TASK predicts that the N-decorated V_O near the interface of HfO₂/SiO₂/Si(001) (0.1 Å inside the amorphous SiO₂ layer from interface 1, the top (001) Si face) (remark: one site in one model; shallow levels aren't counted) has a stable defect charge state q from VBM to CBM of Si of -1 e.

HSE06 gives a Si dangling bond (backed by two O and one Si) with added SH near the interface of SiO2 on Si(001) (model 2) (in the amorphous SiO₂, 0.9 Å away from interface 1) (remark: one site in one model; shallow levels aren't counted; a lower structure may be missing; its depth differs with its charge) a stable defect charge state q from VBM to CBM of Si of 0.00 e.